Calculated properties

CdGa2HfO6 (space group P-3m1), (10-10) surface, 8.9 Å film by HSE06 → theoretical E_gap 2.88 eV
Ta3W2Mo(11-20) slab (space group P3m1, No. 156), slab thickness = 4.6 Å by r2SCAN → theoretical E_gap 0.00 eV
IrPt3Sb8(0001) slab (space group R-3, No. 148), slab thickness = 11.2 Å by PBEsol → theoretical E_gap 0.00 eV
Cu2CdSiS4 (space group Pmn21) by PBEsol → theoretical E_gap 1.05 eV [experiment: band gap = 2.45 eV (wurtz-stannite, 300 K, indirect)]
AgSnSb(1 1 0) slab (space group F-43m, No. 216), slab thickness = 9.5 Å by r2SCAN → theoretical E_gap 0.00 eV
MgMnPd6(1 0 0) slab (space group I4mm, No. 107), slab thickness = 3.9 Å by PBEsol → theoretical E_gap 0.00 eV
TaAg4 (space group I4/m, No. 87) by HSE06 → theoretical E_gap 0.00 eV
GaNbO4(0 1 0) slab (space group Pnc2, No. 30), slab thickness = 9.3 Å by HSE06 → theoretical E_gap 4.87 eV
CuZn2Al, (100) film, about 9 Å thick (on the ordered crystal's own axes), with Au for the outermost Al by PBEsol → theoretical E_gap 0.00 eV
Ti2Bi (space group I4/mmm, No. 139) by r²SCAN+SOC → theoretical E_gap 0.00 eV
ZnSiO3 (space group R3c, No. 161) by LC-ωPBE → theoretical E_gap 11.69 eV
Mg2Y2Cu (space group Ibam), (110) surface, 11.5 Å film by HSE12 → theoretical E_gap 0.00 eV
HgZn4STe4(11-20) slab (space group R3m, No. 160), slab thickness = 6.4 Å by HISS+SOC → theoretical E_gap 2.51 eV
TiNi2CuAl2(0 1 0) slab (space group Amm2, No. 38), slab thickness = 6.3 Å by r²SCAN+rVV10 → theoretical E_gap 0.00 eV
Be2Re, (10-10)-oriented slab, ≈11 Å thick, Be → Hf substitution at the outermost Be sites by HSE06 → theoretical E_gap 0.00 eV
Fe5Pt2Pd2Ni(1 1 0) slab (space group P4mm, No. 99), slab thickness = 5.6 Å by HSE06 → theoretical E_gap 0.00 eV